SSe2Zn3 in Imm2 was studied in PBE (remark: without LO-TO splitting), where its ω_max(Γ) equals 289 cm⁻¹.

barium ruthenium lead oxide (Ba2RuPbO6) in P4/mmm was studied in MACE-MPA-0 (machine-learned potential) (remark: without LO-TO splitting), where its ω_max(Γ) equals 619 cm⁻¹.